- Hf₃Zr₃SiC₂N₃ (Cm, no. 8): DFT-PBEsol shortest bond length from C to its first coordination sphere 2.293 Å, longest C bond length in the first coordination shell 2.378 Å
- TaMo₂CN₂ (Cm, no. 8): DFT-PBEsol shortest bond length from C to its first coordination sphere 2.175 Å, longest C bond length in the first coordination shell 2.215 Å
- ThCN (C2/m, no. 12): DFT-r2SCAN shortest bond length from C to its first coordination sphere 1.252 Å, longest C bond length in the first coordination shell 1.252 Å
- Ge₃Si₂C (Cm, no. 8): DFT-PBEsol shortest bond length from C to its first coordination sphere 1.886 Å, longest C bond length in the first coordination shell 2.109 Å
- Ti5C2N3 (C2/m): DFT-r2SCAN shortest bond length from C to its first coordination sphere 2.104 Å, longest C bond length in the first coordination shell 2.142 Å
- ZrTa₃WC₅ (Cm, no. 8): DFT-PBEsol shortest bond length from C to its first coordination sphere 2.171 Å, longest C bond length in the first coordination shell 2.293 Å